Simulation summary

With r2SCAN, we obtain for B$_{24}$MoO$_{48}$Sc$_{7}$ (space group P1) a theoretical density of 2.63 g/cm³, an E$_{hull}$ (compound itself excluded from the hull) of 51 meV/atom and an E$_{coh}$ of 6.78 eV atom⁻¹.